Computed values

With DFT (r2SCAN), we obtain for monoclinic Mg4HgPbSe4Te2 (No. 8) ((010)-plane biaxial strain: +1.5%) an electron effective mass of 0.26 electron masses.
Calculations on 2H-GaAs with MS2 yield an electron effective mass of 0.05 electron masses. In the lab, GaAs (zincblende, F-43m) shows an electron mass of 0.066 m_e (300 K).
Calculations on orthorhombic Na3BrI2 (No. 44) with MS-PBEl yield an electron effective mass of 0.41 electron masses.
Calculations on triclinic Hf2PdS6 (No. 2) with HSE06+D3 (remark: doubtful) yield an electron effective mass of 0.69 electron masses.
With r2SCAN+rVV10, we obtain for 2H-SrNiO3 (at a pressure of 9 GPa) an electron effective mass of 1.20 electron masses.
With r2SCAN+rVV10, we obtain for orthorhombic AlGaS2Te (No. 25) (shear strain of +3% between the [100] and [001] directions) (remark: doubtful) an electron effective mass of 0.54 electron masses.
Calculations on ZrGeO4 (I41/amd) with DFT (r2SCAN) yield an electron effective mass of 0.66 electron masses.
Calculations on 21H-SiC with DFT (r2SCAN) yield an electron effective mass of 0.48 electron masses. Measurements on SiC (α, wurtzite, P63mc) find an electron mass of 0.6 m_e.
With r2SCAN+D3(BJ), we obtain for tetragonal BaCuSF (No. 129) an electron effective mass of 0.49 electron masses.
With DFT-PBEsol, we obtain for tetragonal SrSnO3 (I4/mcm) (-3% biaxial strain in the (001) plane) an electron effective mass of 0.31 electron masses.
With MS2, we obtain for tetragonal HfSnO4 (No. 115) (at a pressure of 12 GPa) an electron effective mass of 0.31 electron masses.
With TASK, we obtain for hexagonal La2O3 (P-3m1) (+4.5% shear strain between [1-100] and [0001]) (remark: doubtful) an electron effective mass of 1.53 electron masses.
With revTPSS, we obtain for Cu2GaAlO4 (P-3m1) (+1.6% biaxial strain in the (0001) plane, other dimensions held) an electron effective mass of 0.52 electron masses.
Calculations on trigonal SrGeV2O8 (No. 147) with DFT-PBEsol (remark: doubtful) yield an electron effective mass of 4.96 electron masses.
With DFT (LDA), we obtain for C2H4O2SSe (Pc) an electron effective mass of 0.99 electron masses.
Calculations on rhombohedral ZnAl4As4S (No. 160) ((0001)-plane biaxial strain: -1.2%) with DFT-PBEsol yield an electron effective mass of 0.33 electron masses.
With hybrid DFT (HSE06), we obtain for ZnAl2O4 spinel (Fd-3m) (+2.4% biaxial strain in the (111) plane) an electron effective mass of 0.35 electron masses.
Calculations on rhombohedral Cs2Rb2KCuBi2 (No. 166) with DFT-PBEsol yield an electron effective mass of 0.13 electron masses.
Calculations on monoclinic K2CaCd2Te4 (No. 12) with DFT-PBEsol yield an electron effective mass of 0.19 electron masses.
With mTASK, we obtain for trigonal MgHg2F6 (No. 162) an electron effective mass of 0.62 electron masses.
Calculations on orthorhombic SnSc2Se2Te2 (No. 44) with DFT-PBEsol yield an electron effective mass of 0.47 electron masses.
Calculations on C4H3Cl2NS (P21/c) with HSE06+D3(BJ) yield an electron effective mass of 1.83 electron masses.
With mTASK, we obtain for wurtzite BeSe (P63mc) an electron effective mass of 0.37 electron masses.
Calculations on tetragonal AlB4N5 (No. 82) (+1.5% strain applied along the [001] axis) with hybrid DFT (HSE06) yield an electron effective mass of 0.39 electron masses.
With r2SCAN-L, we obtain for monoclinic H2ZnF4 (No. 12) an electron effective mass of 0.54 electron masses.
With DFT-PBEsol, we obtain for orthorhombic BeSiN2 (Pna21) (+1.5% biaxial strain in the (001) plane) an electron effective mass of 0.48 electron masses.
Calculations on zinc-blende Si0.5Ge0.5 (uniaxially strained by +2% along [001], zero transverse strain) with hybrid DFT (HSE06) yield an electron effective mass of 0.26 electron masses.
Calculations on brookite (TiO2) (-0.75% strain applied along the [100] axis) with DFT (r2SCAN) yield an electron effective mass of 1.42 electron masses. Experimentally, unstrained TiO2 (anatase, I41/amd) has an electron mass of 1 m_e (approximate).
With r2SCAN+rVV10, we obtain for rhombohedral C6H18Cr2N12 (No. 148) (+1.6% strain applied along the [1-100] axis) (remark: doubtful) an electron effective mass of 3.76 electron masses.
Calculations on monoclinic MgWO4 with TM yield an electron effective mass of 2.00 electron masses.
Calculations on monoclinic Sr2ZrPbO6 (No. 14) with DFT-PBEsol yield an electron effective mass of 0.48 electron masses.
With hybrid DFT (HSE06), we obtain for trigonal Li3AcAs2 (No. 164) an electron effective mass of 0.31 electron masses.